Formula; Space group; Case; Theory; Remark; Result; observed
W2MoSi6; No. 12; -; PBEsol; -; E_f -0.50 eV per atom; -
Cd5Zn3S8; No. 8; -; Stillinger-Weber (force field); -; bulk elastic modulus 66 GPa; -
Sc3B2N5; No. 12; -; PBE; -; N(EF) 0.117 states/eV per atom; -
HgSe2; Pa-3; -; PBEsol; -; cell volume per atom 25.2 Å³ per atom; -
Si2GeO6; No. 21; (010) in-plane biaxial strain of -1%; PET-MAD-S 1.6 (machine-learned potential); -; "E_strain 1.514 meV atom⁻¹; average in-plane stress (tensile positive) -1.734 GPa"; -
InSbSTe2; No. 160; -; LDA; -; lowest zone-center optical phonon frequency (negative if imaginary) 53.40 cm⁻¹; -
K2Be2AsSb; No. 187; -; PBEsol; -; "directional harmonic mean hole mass ⟨1/mh*⟩⁻¹ 0.307 m0; G_VRH 27.14 GPa; modulus of elasticity (Hill average) 65.39 GPa; elastic stiffness coefficient c11 108.2 GPa; elastic stiffness coefficient c12 28.55 GPa"; -
KCrAs2O7; No. 5; -; PBEsol; -; cell volume per atom 17.7 Å³ per atom; -
MoRu; No. 164; -; PBE; -; "mean density of states in a window of roughly ±0.2 eV centred on EF 0.925 states/eV per atom; mean Fermi velocity ⟨vF⟩ 4.331 10⁵ m/s"; -
HfSn3S8; No. 12; -; r²SCAN+D3(BJ); -; "shortest center-to-vertex distance in the S coordination polyhedron 2.541 Å; longest S bond length in the first coordination shell 2.588 Å"; -
SnGeS2; No. 129; -; LDA; without LO-TO splitting; highest optical phonon frequency at Γ 248 cm⁻¹; -
CdZn3S3Se; No. 6; (001) in-plane biaxial strain of +0.5%; PBEsol; -; "longest Zn bond length in the first coordination shell 2.463 Å; strain perpendicular to the (001) plane -0.459 %"; -
Cd2SSe; No. 123; under uniaxial strain of -1.6% in the [001] direction; PBEsol+SOC; -; "E_strain 1.909 meV atom⁻¹; uniaxial tensile stress (negative in compression) -1.808 GPa"; -
β-Cr2N; No. 162; (0001) in-plane biaxial strain of -0.75%; PBEsol; -; "unit-cell parameter a 4.682 Å; lattice parameter c 4.397 Å; mass density 7.040 g/cm3; average nearest-neighbour interatomic distance 1.896 Å; shortest center-to-vertex distance in the N coordination polyhedron 1.890 Å; longest N bond length in the first coordination shell 1.916 Å"; "unstrained Cr2N (hexagonal, P-31m): density = 6.51 g/cm³ (theoretical); unstrained Cr2N (ε, hexagonal, P-31m): a = 4.8, c = 4.47 Å"
Ti2NbAl5; Pmm2; -; PET-OMat-S (machine-learned potential); -; E_f -0.40 eV per atom; -
GaAlSb2; No. 8; -; LDA; -; E_f -0.12 eV per atom; -
In4NPAs2; R3m; -; r²SCAN; -; cell volume per atom 24.4 Å³ per atom; -
MnCoNi; No. 156; (0001) in-plane biaxial strain of -3%; r²SCAN; doubtful; magnetization M 1.48 μ_B/atom; -
GeSiO4; P21/c; +1.5% uniaxial strain along [001]; r²SCAN; -; "directional harmonic mean hole mass ⟨1/mh*⟩⁻¹ 1.311 m0; E_strain 1.982 meV atom⁻¹; uniaxial tensile stress (negative in compression) 5.240 GPa"; -
Mg4HgO5; Immm; -; SevenNet-l3i5+D3(BJ) (machine-learned potential); without LO-TO splitting; highest optical phonon frequency at Γ 587 cm⁻¹; -
LiBiO3; No. 167; -; LDA; doubtful: it includes the strain energy of another functional's geometry; E_f -1.49 eV per atom; -
MoSnS4; P-6m2; -; LDA; doubtful: it includes the strain energy of another functional's geometry; E_f -0.54 eV per atom; -
Pt2Si; No. 58; -; PBEsol; -; "mass density 15.54 g/cm3; average nearest-neighbour interatomic distance 2.421 Å; unit-cell parameter a 4.380 Å; length of lattice vector b 7.297 Å; lattice parameter c 2.796 Å; mean distance between the platinum site and the 10 closest atoms 2.715 Å"; Pt2Si (I4/mmm): density = 16.268 g/cm³ (X-ray)
Cu2ZnSnSe4; I-42m; -0.8% biaxial strain in the (001) plane; HSE06; -; calculated lowest direct bandgap 0.615 eV; unstrained Cu2ZnSnSe4 (tetragonal, I-4): band gap = 1.0 eV
Sc2B2SbP3; Fmm2; -; r²SCAN; -; mean density of states in a window of roughly ±0.2 eV centred on EF 0.542 states/eV per atom; -
Au4InGe; No. 187; -; PBE; -; E_f 0.00 eV per atom; -
SrYPd4C4; F222; -; PBEsol; -; mean density of states in a window of roughly ±0.2 eV centred on EF 0.453 states/eV per atom; -
ZrV6Ge4Si2; P6/mmm; -; PBE; -; "unit-cell parameter a 5.170 Å; lattice parameter c 8.348 Å"; -
PdMg; P4/mmm; -; PBEsol; -; "mean density of states in a window of roughly ±0.2 eV centred on EF 0.288 states/eV per atom; G_VRH 39.10 GPa; modulus of elasticity (Hill average) 104.6 GPa; ΔE relative to the CsCl-type structure -7.34 meV atom⁻¹; VRH Poisson's ratio 0.338; longitudinal sound speed in the polycrystalline material 4.775 km/s"; -
TaVN2; No. 187; (0001) in-plane biaxial strain of +2%; PET-OMAD-S (machine-learned potential); -; "E_strain 15.28 meV atom⁻¹; average in-plane stress (tensile positive) 12.44 GPa"; -
NiAs-type MoN; -; -; PBE; -; "mean density of states in a window of roughly ±0.2 eV centred on EF 0.466 states/eV per atom; mean Fermi velocity ⟨vF⟩ 7.078 10⁵ m/s"; -
Ba2TiRuO6; No. 123; -1.5% (001) biaxial strain, out-of-plane dimension fixed; PBE; -; mean density of states in a window of roughly ±0.2 eV centred on EF 0.400 states/eV per atom; -